formula	symmetry	system	theory	remark	result
Li3Na3Cl4I2	P2/m, No. 10	neutral vacancy on the Na sublattice (next to 3 Cl and 3 I), cell size N_atoms = 24	GGA-PBEsol	doubtful: the moment doesn't fit the electron count, so bands are partly filled on this k-mesh	M_tot per cell 0.556 μ_B; largest atomic spin magnetic moment 0.089 μ_B
SiGe	Cm, No. 8	neutral vacancy on the Ge sublattice (site 5 of 6), cell size N_atoms = 36	GGA-PBE	doubtful	M_tot per cell 0.222 μ_B; largest atomic spin magnetic moment 0.042 μ_B
TiSiC2	P3m1	P substituting for C (site 6 of 6), 1 in 18	GGA-PBEsol	doubtful	M_tot per cell 1 μ_B
W3MoO12	P4mm	neutral W vacancy (site 3 of 3), 32-atom cell	GGA-PBE	doubtful: the moment doesn't fit the electron count, so bands are partly filled on this k-mesh	M_tot per cell 5.778 μ_B; largest atomic spin magnetic moment 1.206 μ_B
MoW3Se8	Imm2, No. 44	In-on-W substitution (site 2 of 2), 1/6 substitution	HSEsol	doubtful	M_tot per cell 1 μ_B
GaAl3N4	P-43m	neutral Al vacancy, 32-atom cell	PBE+D3	-	M_tot per cell 3 μ_B; largest atomic spin magnetic moment 0.551 μ_B
LuAl3O6	R3	neutral Al vacancy (site 2 of 3), 40-atom cell	WC	-	M_tot per cell 3 μ_B; largest atomic spin magnetic moment 0.381 μ_B
FeMgCaH6	F-43m, No. 216	Al-on-Fe substitution, 1/4 substitution	GGA-PBEsol	doubtful	M_tot per cell 0.407 μ_B; largest atomic spin magnetic moment 0.095 μ_B
Al2CoO4	Fd-3m, No. 227	Ga-on-Co substitution, 1/8 substitution	r2SCAN+rVV10	doubtful: the moment doesn't fit the electron count, so bands are partly filled on this k-mesh	M_tot per cell 2.593 μ_B; largest atomic spin magnetic moment 2.381 μ_B
VTaAl2O8	Cm, No. 8	neutral vacancy on the O sublattice (site 7 of 8), cell size N_atoms = 36	r²SCAN	-	M_tot per cell 2 μ_B; largest atomic spin magnetic moment 0.927 μ_B
HfZrSi2O8	I-4m2	neutral Si vacancy (site 1 of 2), 36-atom cell	GGA-PBE	-	M_tot per cell 4 μ_B; largest atomic spin magnetic moment 0.700 μ_B
RbAuO	I4/mmm	F substituting for O, 8.33% F	revPBE+D3	-	M_tot per cell 1 μ_B; largest atomic spin magnetic moment 0.223 μ_B